DFT results

At the rev-vdW-DF2 level, subsurface S_i in Pd(100) (1.6 S atoms/nm², lowest-energy site 2.15–4.3 Å below the surface) shows a maximum displacement of the host atoms of 0.45 Å and an energy penalty for host lattice deformation of 1.52 eV.